DFT results

| crystal | symmetry | system | theory | remark | calculated smallest direct gap [eV] | observed |
|---|---|---|---|---|---|---|
| NaSnN | #186 | (11-20)-oriented surface, slab thickness = 5.0 Å | HSE06 hybrid DFT | - | 1.034 | - |
| NaCuO2 | #12 | (100)-oriented surface, slab thickness = 11.5 Å | DFT (PBE) | - | 0.780 | - |
| Cu2GaAlO4 | Pnnm | (001) surface, 7.3 Å film | HSEsol | - | 2.446 | - |
| CuPt-ordered InGaP2 | R3m | (11-20) surface, 6.0 Å film | GLLB-SC | - | 1.536 | bulk InGaP2 (CuPt-ordered, R3m): band gap 1.8 eV (298 K, approximate, spontaneously ordered sample) |
| SiS2 | Pa-3 | (001) surface, 8.5 Å film | PW91 | doubtful: the cells may differ in a second way, such as a distortion that only some of them made, so their differences needn't come from the stated change | 1.431 | - |
| GaAlB2N4 | #156 | (11-20)-oriented surface, slab thickness = 7.2 Å | DFT-LDA | - | 2.175 | - |
| Sn2SSe3 | #6 | - | HSE06 hybrid DFT | - | 1.380 | - |
| wurtzite ZnS | #186 | (11-20)-oriented surface, slab thickness = 5.8 Å | DFT (PBEsol) | - | 3.164 | bulk ZnS (2H, P63mc): band gap 3.91 eV (2 K, gap at Gamma) |